compound; symmetry; method; calculated smallest direct gap [eV]; experiment
high-temperature clinoenstatite (MgSiO3); C2/c; HSE06@PBE; 6.489; MgSiO3 (enstatite, Pbca): band gap 8.8 eV (300 K, normal-incidence specular reflectance)